formula; space group; functional; log moment slope with log volume; hydrostatic bulk modulus [GPa]; lab value
tetragonal Sr5InSi2; I4/mcm, #140; r2SCAN; 0.18; 30.2; -
MnPt3Se8; R-3m; r2SCAN+rVV10; 0.23; 30.1; -
tetragonal Mn2FePt9; P4/mmm, #123; r2SCAN; 0.40; 235; -
tetragonal TiTaFe2Ir2Al2; P-4m2, #115; r2SCAN; 3.55; 211; -
hexagonal Ba3IrN3; P63/m, #176; r2SCAN; 1.49; 56.7; -
Sc2TiAgN; P4/mmm; r2SCAN; 4.61; 125; -
tetragonal Mn2Pd9Sn; P4/mmm, #123; r2SCAN; 0.22; 163; -
monoclinic Ti3NbFe; C2/m, #12; r2SCAN; 6.82; 126; -
monoclinic NiPtZn; Cm, #8; r2SCAN; 1.79; 195; -
infinite-layer barium cuprate; -; r2SCAN; 0.09; 111; BaCuO2 (Im-3m): bulk modulus = 114 GPa
rhombohedral Sr2La3CoFe4O15; R3m, #160; r2SCAN+U; 0.14; 184; -
hexagonal CoIr; P-6m2, #187; r2SCAN; 0.56; 286; -
orthorhombic Sc2Fe2Al; Immm, #71; r2SCAN; 1.41; 83.7; -
tetragonal BaMnGe; P4/nmm, #129; r2SCAN; 0.14; 28.3; -
Ba2Cu; Pnma; r2SCAN+rVV10; -0.04; 9.3; -
tetragonal La2Mn3RhP4; P-4m2, #115; r2SCAN; 0.49; 73.2; -
Ti5CrFe4; P4/mmm; r2SCAN; 4.89; 184; -
RhPd4Pt4; I4/mmm; r2SCAN; 2.85; 219; -
tetragonal Ti2MnNiRh2Al2; P-4m2, #115; r2SCAN; 18.7; 198; -
cubic MoCr22C6; Fm-3m, #225; r2SCAN; 7.59; 88.1; -
CuNiPdO4; Imma; r2SCAN+U; 1.05; 164; -
Mn2Co2IrPtGa2; P-4m2; r2SCAN; 0.62; 189; -
cubic V7Ni; Im-3m, #229; r2SCAN; 9.07; 177; -
tetragonal Hf2CrPd; P4/mmm, #123; r2SCAN; 6.02; 126; -
La2N; R-3m; r2SCAN+rVV10; -0.13; 48.2; -
tetragonal MnRh5Ga4; P4/mmm, #123; r2SCAN; 0.23; 202; -
rhombohedral Ba2NiRuO6; R-3m, #166; r2SCAN+U; 0.00; 119; -
Cr; Im-3m; r2SCAN; 1.59; 108; bulk modulus = 160 GPa (298 K)
cubic BiCu3O4; Pm-3n, #223; r2SCAN; 0.36; 169; -
tetragonal ZrNi9Al2; P4/mmm, #123; r2SCAN; 1.29; 196; -
orthorhombic calcium ferrate(IV); -; r2SCAN+U; 0.23; 171; -
tetragonal GdCo9Si2; I41/amd, #141; r2SCAN; 0.84; 149; -